Simulation summary

orthorhombic ruthenium diphosphide (RuP2) in Pnnm, on the lattice of RuAs2
functional: r2SCAN0
calculated minimum vertical band gap: 2.434 eV